First-principles data

Calculations on AgSeO3 (space group P-1) with r2SCAN+D3(BJ) (remark: doubtful: it relaxed to a cell whose proportions differ from the given one's by over 8%) yield a frequency of the lowest Γ-point optical mode (negative values denote imaginary frequencies) of 69.39 cm⁻¹. With r2SCAN meta-GGA, we obtain for yttrium copper lead sulfide (Y3CuPbS7) (space group P63) a frequency of the lowest Γ-point optical mode (negative values denote imaginary frequencies) of 41.93 cm⁻¹. Calculations on titanium zirconium vanadium germanide (Ti2ZrVGe2) (space group P-4m2) with DFT (PBEsol) yield a frequency of the lowest Γ-point optical mode (negative values denote imaginary frequencies) of 108.8 cm⁻¹. Calculations on C49 TiSi2 (space group Cmcm) (+1.5% uniaxial strain along [001]) with r2SCAN meta-GGA yield a frequency of the lowest Γ-point optical mode (negative values denote imaginary frequencies) of 200.1 cm⁻¹. With HSE06 hybrid DFT, we obtain for Ga3AlN3As (space group P3m1) a frequency of the lowest Γ-point optical mode (negative values denote imaginary frequencies) of 64.16 cm⁻¹. With HSE06 hybrid DFT, we obtain for AgCuPS4 (space group I-4) a frequency of the lowest Γ-point optical mode (negative values denote imaginary frequencies) of 46.51 cm⁻¹. Calculations on RuCuBi2O6 (space group R3) (at 6 GPa) with PET-OMat-S (machine-learned potential) (remark: not the ground state) yield a frequency of the lowest Γ-point optical mode (negative values denote imaginary frequencies) of 87.04 cm⁻¹. With DFT-LDA, we obtain for SiSn (space group R-3m) a frequency of the lowest Γ-point optical mode (negative values denote imaginary frequencies) of 32.56 cm⁻¹. Calculations on cesium potassium rhodium chloride (CsK2RhCl6) (space group R-3) (pressurized to 6 GPa) with SevenNet-0 (machine-learned potential) yield a frequency of the lowest Γ-point optical mode (negative values denote imaginary frequencies) of 30.82 cm⁻¹. Calculations on TiNb2Ru5Al2 intermetallic (space group P4/mmm) with MACE-MPA-0 (machine-learned potential) yield a frequency of the lowest Γ-point optical mode (negative values denote imaginary frequencies) of 63.63 cm⁻¹. Calculations on lithium magnesium thorium telluride (Li2MgThTe4) (space group P2/m) with CAM-B3LYP yield a frequency of the lowest Γ-point optical mode (negative values denote imaginary frequencies) of -86.71 cm⁻¹. Calculations on CaAuF5 (space group P-1) (-0.5% biaxial strain in the (001) plane) with r2SCAN meta-GGA yield a frequency of the lowest Γ-point optical mode (negative values denote imaginary frequencies) of 54.54 cm⁻¹, a relative permittivity ε_r (electronic contribution, averaged over directions) of 2.276 and a directionally averaged long-wavelength refractive index of 1.508. With r2SCAN meta-GGA, we obtain for Zr2TiNb6 (space group Fmmm) (at 9 GPa) a frequency of the lowest Γ-point optical mode (negative values denote imaginary frequencies) of 96.37 cm⁻¹. With r2SCAN meta-GGA, we obtain for V2Co intermetallic (space group I4/mcm) a frequency of the lowest Γ-point optical mode (negative values denote imaginary frequencies) of 151.4 cm⁻¹. Calculations on Ga3AlAs3N (space group Pmm2) with r2SCAN meta-GGA yield a frequency of the lowest Γ-point optical mode (negative values denote imaginary frequencies) of 75.38 cm⁻¹. With HSEsol, we obtain for TaCo3Zn2 intermetallic (space group P4/mmm) (remark: doubtful: the cell isn't fully relaxed) a frequency of the lowest Γ-point optical mode (negative values denote imaginary frequencies) of -180.3 cm⁻¹. Calculations on Mo4AlPt3 intermetallic (space group Amm2) with PET-OMat-S (machine-learned potential) yield a frequency of the lowest Γ-point optical mode (negative values denote imaginary frequencies) of 83.49 cm⁻¹. With optB86b-vdW, we obtain for Fe3Zn intermetallic (space group Pm-3m) a frequency of the lowest Γ-point optical mode (negative values denote imaginary frequencies) of 194.8 cm⁻¹. Calculations on LaNiIn3 (space group I-4m2) with SevenNet-l3i5 (machine-learned potential) yield a frequency of the lowest Γ-point optical mode (negative values denote imaginary frequencies) of -65.84 cm⁻¹. Calculations on Hf4NiAl intermetallic (space group I422) with HSE06 hybrid DFT yield a frequency of the lowest Γ-point optical mode (negative values denote imaginary frequencies) of 22.58 cm⁻¹. Calculations on TeO3 (space group R-3c) (-4.5% biaxial strain in the (11-20) plane) with DFT (PBEsol) yield a frequency of the lowest Γ-point optical mode (negative values denote imaginary frequencies) of 192.4 cm⁻¹, a relative permittivity ε_r (electronic contribution, averaged over directions) of 5.131 and a directionally averaged long-wavelength refractive index of 2.265. With PET-OMAD-S (machine-learned potential), we obtain for zinc-blende SiGe (space group F-43m) (+1.2% uniaxial strain along [001]) a frequency of the lowest Γ-point optical mode (negative values denote imaginary frequencies) of 400.1 cm⁻¹. Calculations on In4AlAsBi4 (space group R3m) with DFT (PBEsol) yield a frequency of the lowest Γ-point optical mode (negative values denote imaginary frequencies) of 18.71 cm⁻¹, an average lattice thermal conductivity at 300 K of 2.502 W m⁻¹ K⁻¹, a basal-plane (⊥ c) lattice thermal conductivity at T = 300 K of 2.837 W m⁻¹ K⁻¹ and an orientation-averaged phonon thermal conductivity at 300 K for isotopically pure material of 2.503 W m⁻¹ K⁻¹. With SevenNet-l3i5 (machine-learned potential), we obtain for strontium yttrium silver sulfide (Sr2YAgS4) (space group P2/m) a frequency of the lowest Γ-point optical mode (negative values denote imaginary frequencies) of 18.12 cm⁻¹.